Formula, Symmetry, Case, Functional, Remark, Result
Ge₂SbGaTe₅, P3m1, (0001) in-plane biaxial strain of +1.5%, DFT-LDA, -, strain-induced change in total energy 2.447 meV/atom; mean in-plane stress σ∥ (positive = tensile) 1.001 GPa
WRuP2, Pmn21, +1.5% shear strain between [100] and [001], PET-OMat-S (machine-learned potential), -, strain-induced change in total energy 1.038 meV/atom; shear component of the stress tensor 1.485 GPa
β-GaS, P63/mmc, +2% biaxial strain in the (0001) plane, PBE+D3(BJ), doubtful, strain-induced change in total energy 6.476 meV/atom
t-HfO₂, -, uniaxially strained by +2% along [001], GGA-PBE, -, "strain-induced change in total energy 2.997 meV/atom; σ (uniaxial, tension positive) 4.852 GPa"
Sn₂SSe, Pmm2, (001) in-plane biaxial strain of -2%, GGA-PBE, -, strain-induced change in total energy 6.784 meV/atom; mean in-plane stress σ∥ (positive = tensile) -2.006 GPa
zinc-blende GeC, -, (110) in-plane biaxial strain of -0.75%, PET-OMAD-S (machine-learned potential), -, strain-induced change in total energy 1.805 meV/atom; mean in-plane stress σ∥ (positive = tensile) -3.311 GPa
MoSe2, -, "sheet, +2.4% uniaxial strain in its plane, at right angles to a shortest lattice vector", TPSS, -, "strain-induced change in total energy 5.802 meV/atom; in-plane uniaxial stress (+ tensile, − compressive) 2.452 N/m"
CuAu-ordered GaAlN₂, -, strained +4.5% in shear between [110] and [001], GGA-PBEsol, -, strain-induced change in total energy 11.26 meV/atom; shear component of the stress tensor 7.350 GPa